Computed values

| Compound | Space group | Method | Result | measured |
|---|---|---|---|---|
| NiSiN₂ | P4₂/mmc | r²SCAN | ρ 5.04 g/cc; cohesive energy E_c 5.46 eV atom⁻¹ | - |
| Cd3IrO6 | P2/c | r²SCAN | ρ 8.35 g/cc; E_hull (compound itself excluded from the hull) 55 meV per atom; cohesive energy E_c 3.76 eV atom⁻¹ | - |
| BaIn₂Sn₂Sb₂ | R3̄m | r²SCAN | ρ 5.62 g/cc; E_hull (compound itself excluded from the hull) -5 meV per atom; cohesive energy E_c 3.11 eV atom⁻¹; total DOS at the Fermi energy 0.00 per eV per atom | - |
| Zn4HfN4 | R-3m | r²SCAN | ρ 7.36 g/cc; E_hull (compound itself excluded from the hull) 133 meV per atom; cohesive energy E_c 3.89 eV atom⁻¹; total DOS at the Fermi energy 0.18 per eV per atom | - |
| magnesium cyanamide (MgCN₂) | I4̄2d | r²SCAN | ρ 3.51 g/cc; E_hull (compound itself excluded from the hull) 570 meV per atom; cohesive energy E_c 4.91 eV atom⁻¹ | - |
| FeTa₃N₆ | Cm | r²SCAN | ρ 9.22 g/cc; E_hull (compound itself excluded from the hull) 64 meV per atom; cohesive energy E_c 6.71 eV atom⁻¹; total DOS at the Fermi energy 0.05 per eV per atom | - |
| Mg2WSe5 | P2 | r2SCAN+rVV10 | ρ 4.97 g/cc; E_hull (compound itself excluded from the hull) 92 meV per atom; cohesive energy E_c 4.08 eV atom⁻¹ | - |
| ZrVSbO₇ | P1̄ | r2SCAN+rVV10 | ρ 5.81 g/cc; E_hull (compound itself excluded from the hull) -51 meV per atom; cohesive energy E_c 5.97 eV atom⁻¹ | - |
| BaAlRhO₄ | P3 | r²SCAN | ρ 4.93 g/cc; E_hull (compound itself excluded from the hull) 125 meV per atom; cohesive energy E_c 5.53 eV atom⁻¹; total DOS at the Fermi energy 0.26 per eV per atom | - |
| Zr₂W₃N₆ | P6₃/mcm | r2SCAN+rVV10 | ρ 11.02 g/cc; cohesive energy E_c 7.07 eV atom⁻¹; total DOS at the Fermi energy 0.236 per eV per atom | - |
| Co₂PdPtGe₂ | P4mm | r²SCAN | ρ 11.39 g/cc; E_hull (compound itself excluded from the hull) 115 meV per atom; cohesive energy E_c 4.70 eV atom⁻¹; total DOS at the Fermi energy 0.27 per eV per atom | - |
| Fe₃Al₂Si | P3̄m1 | r²SCAN | ρ 6.17 g/cc; E_hull (compound itself excluded from the hull) 66 meV per atom; cohesive energy E_c 4.51 eV atom⁻¹; total DOS at the Fermi energy 0.46 per eV per atom | - |
| BaLaNbO₅ | P2₁/c | r²SCAN | ρ 5.97 g/cc; E_hull (compound itself excluded from the hull) 39 meV per atom; cohesive energy E_c 6.66 eV atom⁻¹ | - |
| V2NiCu | Ama2 | r²SCAN | ρ 7.61 g/cc; cohesive energy E_c 4.45 eV atom⁻¹; total DOS at the Fermi energy 0.869 per eV per atom | - |
| La2TiWS6 | P21/m | r2SCAN+rVV10 | ρ 5.88 g/cc; E_hull (compound itself excluded from the hull) 79 meV per atom; cohesive energy E_c 5.84 eV atom⁻¹; total DOS at the Fermi energy 0.15 per eV per atom | - |
| Mn₂TiO₆ | P2₁ | r2SCAN+U | ρ 4.77 g/cc; E_hull (compound itself excluded from the hull) 12 meV per atom | - |
| HfAsTe | Immm | r²SCAN | ρ 8.99 g/cc; E_hull (compound itself excluded from the hull) 19 meV per atom; cohesive energy E_c 4.73 eV atom⁻¹; total DOS at the Fermi energy 0.12 per eV per atom | - |
| Cu₅Si₃ | I4/mcm | r²SCAN | ρ 6.49 g/cc; E_hull (compound itself excluded from the hull) 252 meV per atom; cohesive energy E_c 4.00 eV atom⁻¹; total DOS at the Fermi energy 0.29 per eV per atom | - |
| RuIrSn₆ | P6₃/mmc | r²SCAN | ρ 7.97 g/cc; E_hull (compound itself excluded from the hull) 212 meV per atom; cohesive energy E_c 4.10 eV atom⁻¹; total DOS at the Fermi energy 0.55 per eV per atom | - |
| Y₂ZnGeO₆ | C2 | r²SCAN | ρ 5.56 g/cc; E_hull (compound itself excluded from the hull) 17 meV per atom; cohesive energy E_c 5.91 eV atom⁻¹ | - |
| CaTa₂Ni₄ | I4/mmm | r²SCAN | ρ 9.93 g/cc; E_hull (compound itself excluded from the hull) 234 meV per atom; cohesive energy E_c 5.27 eV atom⁻¹; total DOS at the Fermi energy 0.74 per eV per atom | - |
| VBrF2 | P4/mmm | r2SCAN+U | ρ 3.70 g/cc | - |
| BiAlO3 | Pbam | optB86b-vdW | ρ 8.57 g/cc; E_hull (compound itself excluded from the hull) 26 meV per atom | BiAlO3 (perovskite, R3c): density = 8.201 g/cm³ (from unit-cell volume) |
| MnAlF7 | P21/c | r2SCAN+U | ρ 3.47 g/cc; E_hull (compound itself excluded from the hull) 12 meV per atom | - |